optB88-vdW//r2SCAN+rVV10 predicts that H2O adsorbed on a full inhibitor layer of butylphosphonic acid (bound by BuPO3H2 + OH* → PC4H10O3* + H2O; 3.3 per nm²) on amorphous HfO₂ with 6.7 OH/nm² (1.19 nm² supercell) (remark: r2SCAN+rVV10 missed its lab check on layers' densities and losses; includes a rearrangement of the surface; one patch of a glass that a learned potential made) has an adsorption energy of the intact molecule, negative when bound of -0.81 eV.
rev-vdW-DF2//r2SCAN+rVV10 gives tetrakis(dimethylamido)titanium adsorbed on a full inhibitor layer of bis(dimethylamino)dimethylsilane (bound by SiMe2(NMe2)2 + H* → SiC4H12N* + C2H7N; 2.1 per nm²) on amorphous SiO₂ with 4.1 OH/nm² (1.45 nm² supercell) (remark: not checked against measurements; one patch of a glass that a learned potential made; the slab has a lower form) an adsorption energy of the intact molecule, negative when bound of -0.63 eV.
rev-vdW-DF2//r2SCAN+rVV10 predicts that pentakis(dimethylamido)tantalum adsorbed on a full inhibitor layer of bis(dimethylamino)dimethylsilane (bound by SiMe2(NMe2)2 → SiC4H12N* + C2H6N*; 1.3 per nm²), less one molecule per cell, on bare W(110) surface (1.48 nm² supercell) (remark: not checked against measurements; its electronic state is in doubt) has an adsorption energy of the intact molecule, negative when bound of -1.04 eV.
optB88-vdW//r2SCAN+rVV10 gives Mo(CO)6 adsorbed on a full inhibitor layer of benzenethiol (bound by PhSH + NH2* → C6H5S* + NH3; 3.4 per nm²) on NH₂/NH-terminated amorphous Si₃N₄ (4.3 NH₂/nm², 4.3 NH/nm²) (1.16 nm² supercell) (remark: not checked against measurements; one patch of a glass that a learned potential made; the slab has a lower form) an adsorption energy of the intact molecule, negative when bound of -0.58 eV.
optB88-vdW//r2SCAN+rVV10 gives tricarbonyl(2,3-dimethylbutadiene)ruthenium adsorbed on a full inhibitor layer of 3-hexyne (bound by hexyne → C6H9* + ½ H2; 2.8 per nm²) on clean TiN(100) (1.78 nm² supercell) (remark: not checked against measurements; its electronic state is in doubt) an adsorption energy of the intact molecule, negative when bound of -0.75 eV.
r2SCAN+rVV10 predicts that (benzene)(1,3-cyclohexadiene)ruthenium adsorbed on a full inhibitor layer of (dimethylamino)trimethylsilane (bound by SiMe3(NMe2) → SiC5H14N* + ½ H2; 1.9 per nm²) on bare Ru(0001) surface (1.57 nm² supercell) (remark: not checked against measurements) has an adsorption energy of the intact molecule, negative when bound of -0.64 eV.
optB88-vdW//r2SCAN+rVV10 gives (1-ethyl-1,4-cyclohexadiene)(ethylbenzene)ruthenium adsorbed on amorphous Al₂O₃ with 7.2 OH/nm² (1.11 nm² supercell) (remark: not checked against measurements; one patch of a glass that a learned potential made; the slab has a lower form) an adsorption energy of the intact molecule, negative when bound of -1.43 eV.
r2SCAN+rVV10 gives TaCl5 adsorbed on a full inhibitor layer of butanethiol (bound by BuSH → C4H9S* + ½ H2; 6.1 per nm²) on bare Cu(111) (1.48 nm² cell) (remark: not checked against measurements) an adsorption energy of the intact molecule, negative when bound of -0.52 eV.